Simulation summary

At the r²SCAN+rVV10 level, the reaction GeH4(g) + H* → GeH3* + H2(g) (exchange with a surface group; the molecule's Ge atom gives one of its own H atoms to the leaving group, and takes the surface's) at a surface Si atom on hydrogen-passivated silicon (001) 2×1 surface at +1.5% strain parallel to the surface (lateral cell area of 2.44 nm²) (remark: not checked against measurements; a lower path may exist) shows an activation energy from the adsorbed state of 2.13 eV, an E$_{TS}$ relative to separated reactants of 1.93 eV, a reverse barrier height with respect to the products in their adsorbed state of 2.25 eV and an overall energy barrier including desorption (largest rise from any state to a later one) of 2.13 eV.
At the HSE06-D3(BJ)//r²SCAN+rVV10 level, the reaction O-H* + O-Hf(NEt2)3* → (O)2Hf(NEt2)2* + HNEt2 (later ligand exchange; following O-H* + Hf(NEt2)4 → O-Hf(NEt2)3* + HNEt2; the grafted Hf is bonded to one O of the surface) on amorphous SiO$_2$ with a surface OH concentration of 4.1 per nm² (lateral cell area of 1.45 nm²) (remark: r2SCAN+rVV10 missed its lab check on barriers; may be largely strain; one patch of a glass that a learned potential made) shows an energy barrier of 0.21 eV, a reverse barrier height with respect to the products in their adsorbed state of 0.78 eV and an overall energy barrier including desorption (largest rise from any state to a later one) of 0.55 eV.
At the rev-vdW-DF2//r²SCAN+rVV10 level, the reaction Ru(chd)(CO)3 → C9H7O3Ru* + H* (by C-H scission, on the surface's metal atoms; Ru(chd)(CO)3 = tricarbonyl(1,3-cyclohexadiene)ruthenium) on clean TiN (100) facet (slab cell with a surface area of 1.16 nm²) (remark: r2SCAN+rVV10 missed its lab check on barriers; a higher saddle may lie on the way) shows an activation barrier from the adsorbed state of 1.25 eV and an E$_{TS}$ relative to the separated reactants of 0.14 eV.
According to rev-vdW-DF2//r²SCAN+rVV10, the reaction C4H11OSi* → CH3* + C3H8OSi* at a full inhibitor layer of methoxytrimethylsilane (bound by SiMe3(OMe) → SiC4H11O* + ½ H2; 2.7 per nm²) on bare W(110) (1.48 nm² cell) (remark: r2SCAN+rVV10 missed its lab check on layers' densities and losses; other bonds change too; some of the layer's molecules broke further as it was packed) has an energy barrier of 1.06 eV.